## MgZnV2F10 (space group C2)
MACE-MPA-0 (machine-learned potential) results
highest phonon frequency at q = 0 for the cell used in the calculation: 588.9 cm⁻¹
alloy formation enthalpy from the C2/c parent compounds MgVF5 and ZnVF5: -0.223 meV/atom

## Al2CuNi(110) slab (space group P4/mmm), 4.1 Å film
DFT-PBEsol results
DOS near E_F (about ±0.2 eV): 0.359 states/eV per atom

## ScNi (space group P4/mmm), substitutional platinum on the nickel site, under +3% of biaxial strain in the (001) plane, 25% Pt
WC results
DOS near E_F (about ±0.4 eV): 0.697 states/eV per atom

## TaTiGe2 (space group Amm2)
PET-OMat-S (machine-learned potential) results
remark: doubtful
frequency of the lowest Γ-point optical mode (negative values denote imaginary frequencies): 103.0 cm⁻¹

## Sn3GeSe8 (space group P2/m), sheet, 1 layer
HSE06@PBE results
ionization energy: 6.34 eV

## CdZnSeTe (space group R3m), (11-20) surface, 8.6 Å film
DFT-HSE06 results
calculated E_gap: 2.43 eV

## Sc2YN3 (space group P-3m1)
MACE-MPA-0 (machine-learned potential) results
mean atomic volume: 12.6 Å³/atom

## Ag3Ca3SbP2 (space group P-62m)
r2SCAN+D3(BJ) results
mean atomic volume: 21.1 Å³/atom

## InScYN3(100) slab (space group C2/m), 14.7 Å film
DFT-PBEsol results
electron affinity χ: 2.69 eV

## indium arsenide, neutral indium interstitial, 32-atom cell, As-rich
DFT-PBEsol results
defect formation energy: 3.02 eV

## titanium monoselenide(001) slab (space group Pnma), 6.3 Å film
DFT-PBE results
average nearest-neighbor distance ⟨d_NN⟩: 2.560 Å
geometric slab thickness excluding atomic radii: 5.129 Å
separation of the closest pair of atoms: 2.542 Å

## zinc-blende aluminum phosphide (space group F-43m)
WC results
calculated E_gap: 1.44 eV
experiment: band gap = 2.45 eV (300 K)